r2SCAN run on AuBi2GdO6 (space group P2/m, #10), neutral O vacancy, under oxygen-rich conditions finished: formation enthalpy = 1.57 eV
r2SCAN+U run on MnTlSbO6 (space group P312, #149), neutral O vacancy, under oxygen-rich conditions finished: formation enthalpy = 3.36 eV
r2SCAN run on BaSrFe2O6 (space group P4/mmm), neutral O vacancy, O-rich finished: formation enthalpy = 0.90 eV
r2SCAN run on BaTa2O11As2 (space group R-3c, #167), neutral O vacancy, under oxygen-rich conditions finished: formation enthalpy = 2.02 eV
r2SCAN run on TaSbO5 (space group P-1, #2), neutral O vacancy, under oxygen-rich conditions finished: formation enthalpy = 3.02 eV
r2SCAN run on TaMoN (space group P4/nmm), neutral N vacancy, N-rich finished: formation enthalpy = 3.36 eV
r2SCAN run on chalcopyrite cadmium silicon diarsenide, neutral Cd vacancy, under cadmium-rich conditions finished: formation enthalpy = 2.29 eV
r2SCAN run on Si5O25As6 (space group R-3, #148), neutral O vacancy, under oxygen-rich conditions finished: formation enthalpy = 2.27 eV
r2SCAN run on TiNiPt2 (space group Cmcm), neutral Ti vacancy, Ti-rich finished: formation enthalpy = 4.31 eV
r2SCAN+rVV10 run on NaCa3N (space group P63/mmc), neutral N vacancy, N-rich finished: formation enthalpy = 2.71 eV
r2SCAN+rVV10 run on defect chalcopyrite cadmium aluminum selenide (space group I-4, #82), neutral Cd vacancy, under cadmium-rich conditions finished: formation enthalpy = 3.82 eV
r2SCAN+U run on sodium manganese(III) oxide (space group Pmmn, #59), neutral O vacancy, under oxygen-rich conditions finished: formation enthalpy = 4.24 eV